{"compound": "AgBa₂", "space_group": "Amm2", "method": "PBEsol", "average volume per atom [A^3/atom]": 44.3}